First-principles data

compound, space group, case, functional, remark, result
C16 CuAl2, -, Sn(Cu), RPBE, not checked against measurements, lowest eigenvalue of the elastic dipole tensor (positive for lattice expansion) 10.3 eV; second-largest principal component of the elastic dipole tensor (positive if the defect expands the lattice) 10.3 eV; largest eigenvalue of the defect force-dipole tensor (positive when the defect expands the lattice) 15.4 eV
diamond cubic Si, -, "Cu(i)–Zn(Si), lowest-energy structure taken separately for each charge", DD-r²SCAN, -, "lowest eigenvalue of the elastic dipole tensor in charge state 0 (positive for lattice expansion) -0.8 eV; intermediate eigenvalue of the elastic dipole tensor in charge state 0 (positive for lattice expansion) 5.2 eV; elastic dipole tensor, max. principal value (q = 0, > 0 for expansion) 8.8 eV"
HfO2, Pca21, "interstitial Si, in the lowest form on its migration path", PBEsol, a rival form or path lies close; not checked against measurements, "lowest eigenvalue of the elastic dipole tensor in charge state 0 (positive for lattice expansion) 5.9 eV; intermediate eigenvalue of the elastic dipole tensor in charge state 0 (positive for lattice expansion) 19.2 eV; elastic dipole tensor, max. principal value (q = 0, > 0 for expansion) 26.9 eV"
MgO, "Fm-3m, #225", "V(O)–Li(Mg), lowest-energy structure taken separately for each charge", r2SCAN, not checked against measurements, "minimum principal component of the elastic dipole tensor, charge state -1, Fermi level at the valence band maximum (positive for expansion) 2.2 eV; second-largest principal value of the elastic dipole tensor Pij at q = -1 with the Fermi level at the valence band edge (positive sign for expansion) 2.5 eV; largest principal value of the elastic dipole tensor in charge state -1 with the Fermi level at the VBM (positive for lattice expansion) 2.5 eV"
wurtzite GaN, P63mc, "Re on Ga's site, in its lowest form at each charge", r2SCAN, not checked against measurements, "minimum principal component of the elastic dipole tensor, charge state +1, Fermi level at the valence band maximum (positive for expansion) 1.4 eV; second-largest principal value of the elastic dipole tensor Pij at q = +1 with the Fermi level at the valence band edge (positive sign for expansion) 7.1 eV; largest principal value of the elastic dipole tensor in charge state +1 with the Fermi level at the VBM (positive for lattice expansion) 8.4 eV"
w-AlN, -, "V(Al)–O(N), lowest-energy structure taken separately for each charge", r2SCAN, not checked against measurements, "minimum principal component of the elastic dipole tensor, charge state -1, Fermi level at the valence band maximum (positive for expansion) -3.9 eV; second-largest principal value of the elastic dipole tensor Pij at q = -1 with the Fermi level at the valence band edge (positive sign for expansion) 4.8 eV; largest principal value of the elastic dipole tensor in charge state -1 with the Fermi level at the VBM (positive for lattice expansion) 9.6 eV"
InGaZnO4, "P2/m, #10", "H(i), chemically ordered cations, lowest-energy relaxed structure in each charge state", HSE06, not checked against measurements, "minimum principal component of the elastic dipole tensor, charge state +1, Fermi level at the valence band maximum (positive for expansion) 1.3 eV; second-largest principal value of the elastic dipole tensor Pij at q = +1 with the Fermi level at the valence band edge (positive sign for expansion) 4.4 eV; largest principal value of the elastic dipole tensor in charge state +1 with the Fermi level at the VBM (positive for lattice expansion) 9.9 eV"
hexagonal close-packed Ru, -, Be(Ru), r2SCAN, the same calculation in PBEsol missed its lab check, lowest eigenvalue of the elastic dipole tensor (positive for lattice expansion) -6.6 eV; second-largest principal component of the elastic dipole tensor (positive if the defect expands the lattice) -6.6 eV; largest eigenvalue of the defect force-dipole tensor (positive when the defect expands the lattice) -5.5 eV
quartz (SiO2), "P3_221, #154", "O(i)–P(Si), lowest-energy structure taken separately for each charge", r2SCAN, the supercell may bias an open shell's anisotropy; not checked against measurements, "lowest eigenvalue of the elastic dipole tensor in charge state 0 (positive for lattice expansion) 0.3 eV; intermediate eigenvalue of the elastic dipole tensor in charge state 0 (positive for lattice expansion) 1.5 eV; elastic dipole tensor, max. principal value (q = 0, > 0 for expansion) 3.1 eV"
4H-SiC, "P6_3mc, #186", "H(i), ground-state configuration along the migration path", HSE06, a rival form or path lies close; not checked against measurements, "minimum principal component of the elastic dipole tensor, charge state +1, Fermi level at the valence band maximum (positive for expansion) -0.4 eV; second-largest principal value of the elastic dipole tensor Pij at q = +1 with the Fermi level at the valence band edge (positive sign for expansion) 1.7 eV; largest principal value of the elastic dipole tensor in charge state +1 with the Fermi level at the VBM (positive for lattice expansion) 6.9 eV"
beta-Si3N4, -, "Ir(Si), lowest-energy structure taken separately for each charge", DD-r²SCAN, the spin is unsure; the supercell may bias an open shell's anisotropy; not checked against measurements, "minimum principal component of the elastic dipole tensor, charge state -1, Fermi level at the valence band maximum (positive for expansion) 1.9 eV; second-largest principal value of the elastic dipole tensor Pij at q = -1 with the Fermi level at the valence band edge (positive sign for expansion) 19.5 eV; largest principal value of the elastic dipole tensor in charge state -1 with the Fermi level at the VBM (positive for lattice expansion) 23.4 eV"
ordered Hf0.5Zr0.5O2, "Pc, #7", "H(i)–C(O), ordered alloy, ground-state structure in each charge state", r2SCAN, not checked against measurements, "minimum principal component of the elastic dipole tensor, charge state +1, Fermi level at the valence band maximum (positive for expansion) 3.3 eV; second-largest principal value of the elastic dipole tensor Pij at q = +1 with the Fermi level at the valence band edge (positive sign for expansion) 8.5 eV; largest principal value of the elastic dipole tensor in charge state +1 with the Fermi level at the VBM (positive for lattice expansion) 15.4 eV"
alpha-Al2O3, R-3c, "interstitial Ru, in its lowest form at each charge", DD-r²SCAN, not checked against measurements, "minimum principal component of the elastic dipole tensor, charge state +2, Fermi level at the valence band maximum (positive for expansion) 17.0 eV; second-largest principal value of the elastic dipole tensor Pij at q = +2 with the Fermi level at the valence band edge (positive sign for expansion) 17.0 eV; largest principal value of the elastic dipole tensor in charge state +2 with the Fermi level at the VBM (positive for lattice expansion) 42.4 eV"
monoclinic ZrO2, P21/c, "C on O's site next to interstitial H, in its lowest form at each charge", DD-r²SCAN, not checked against measurements, "minimum principal component of the elastic dipole tensor, charge state +1, Fermi level at the valence band maximum (positive for expansion) -0.4 eV; second-largest principal value of the elastic dipole tensor Pij at q = +1 with the Fermi level at the valence band edge (positive sign for expansion) 5.8 eV; largest principal value of the elastic dipole tensor in charge state +1 with the Fermi level at the VBM (positive for lattice expansion) 8.9 eV"
β-Ga2O3, -, "Re(Ga), lowest-energy structure taken separately for each charge", DD-r²SCAN, the supercell may bias an open shell's anisotropy; not checked against measurements, "minimum principal component of the elastic dipole tensor, charge state +3, Fermi level at the valence band maximum (positive for expansion) 3.0 eV; second-largest principal value of the elastic dipole tensor Pij at q = +3 with the Fermi level at the valence band edge (positive sign for expansion) 9.3 eV; largest principal value of the elastic dipole tensor in charge state +3 with the Fermi level at the VBM (positive for lattice expansion) 11.4 eV"
c-BN, -, "H(i)–O(N), lowest-energy structure taken separately for each charge", r2SCAN, not checked against measurements, "lowest eigenvalue of the elastic dipole tensor in charge state 0 (positive for lattice expansion) 8.0 eV; intermediate eigenvalue of the elastic dipole tensor in charge state 0 (positive for lattice expansion) 8.0 eV; elastic dipole tensor, max. principal value (q = 0, > 0 for expansion) 18.5 eV"
ZrSiO4, I41/amd, "N on O's site, in its lowest form at each charge", DD-r²SCAN, not checked against measurements, "minimum principal component of the elastic dipole tensor, charge state -1, Fermi level at the valence band maximum (positive for expansion) 3.4 eV; second-largest principal value of the elastic dipole tensor Pij at q = -1 with the Fermi level at the valence band edge (positive sign for expansion) 4.5 eV; largest principal value of the elastic dipole tensor in charge state -1 with the Fermi level at the VBM (positive for lattice expansion) 7.7 eV"
CaF2-type CoSi2, -, "V(Co)–In(Co), ground-state configuration along the migration path", RPBE, not checked against measurements, lowest eigenvalue of the elastic dipole tensor (positive for lattice expansion) 11.5 eV; second-largest principal component of the elastic dipole tensor (positive if the defect expands the lattice) 15.0 eV; largest eigenvalue of the defect force-dipole tensor (positive when the defect expands the lattice) 15.2 eV
anatase TiO2, I41/amd, "interstitial Si, in the lowest form on its migration path", PBEsol, not checked against measurements, "minimum principal component of the elastic dipole tensor, charge state +4, Fermi level at the valence band maximum (positive for expansion) 15.2 eV; second-largest principal value of the elastic dipole tensor Pij at q = +4 with the Fermi level at the valence band edge (positive sign for expansion) 18.8 eV; largest principal value of the elastic dipole tensor in charge state +4 with the Fermi level at the VBM (positive for lattice expansion) 19.3 eV"
hexagonal La2O3, -, "F(O), lowest-energy structure taken separately for each charge", DD-r²SCAN, not checked against measurements, "minimum principal component of the elastic dipole tensor, charge state +1, Fermi level at the valence band maximum (positive for expansion) 1.3 eV; second-largest principal value of the elastic dipole tensor Pij at q = +1 with the Fermi level at the valence band edge (positive sign for expansion) 2.4 eV; largest principal value of the elastic dipole tensor in charge state +1 with the Fermi level at the VBM (positive for lattice expansion) 2.4 eV"